Simulation summary

crystal; symmetry; system; theory; remark; result
CuAu-ordered InCuTe₂; P4̄m2, No. 115; -; r2SCAN; without LO-TO splitting; maximum zone-center phonon frequency (no LO-TO splitting) 178 cm⁻¹
CuAuK₂Se₂; C2/m, No. 12; -; HSE06; -; computed minimum direct band gap 2.381 eV
Sr3PCl3; Pm-3m; -; LDA; -; electron effective mass m* 0.43 m_e
In₄PAs₂Sb; P4̄2m, No. 111; -; r2SCAN; -; ΔEf -0.32 eV/atom
AlPd₂Ca; Pmmn, No. 59; -; N12; doubtful; D(E) averaged from about 0.2 eV below to about 0.2 eV above EF 0.380 states/eV per atom
GaZn₂Cu; P6₃/mmc, No. 194; with the lattice vectors of RhZn₂Ga; SOGGA; -; D(E) averaged from about 0.2 eV below to about 0.2 eV above EF 0.292 states/eV per atom
InHf₂N; P6₃/mmc, No. 194; (112̄0) biaxial strain, ε = +2%; PBEsol; without LO-TO splitting; maximum zone-center phonon frequency (no LO-TO splitting) 543 cm⁻¹
Cd₃MgS₂Se₂; R3m, No. 160; (0001) biaxial strain, ε = +1%; r2SCAN; -; atomic volume 21.3 Å^3/atom
half-Heusler PtScSb; F4̄3m, No. 216; -; PET-OMAD-S (machine-learned potential); -; atomic volume 21.0 Å^3/atom
Ba2MgSeO6; Fm-3m; -; PBEsol; doubtful; εs 16.2
rutile SnO₂; P4₂/mnm, No. 136; (110) biaxial strain, ε = +2.4%; r2SCAN; -; "E_strained − E_unstrained 21.39 meV atom⁻¹; mean biaxial stress (tension positive) 11.60 GPa"
AlIrNb₆; Pm3̄, No. 200; -; r2SCAN; -; "density 9.384 g cm⁻³; ⟨dNN⟩ 2.628 angstrom; a 5.160 angstrom; Nb-site bond length averaged over the 14 nearest neighbours 2.999 angstrom"